Calculated properties

When ZrSb (space group P63/mmc, hexagonal) is calculated with r2SCAN+rVV10, the colour CIELAB (L*) is 72, the colour CIELAB (a*) is -5, the colour CIELAB (b*) is 1 and the colour CIELAB (C*) is 5.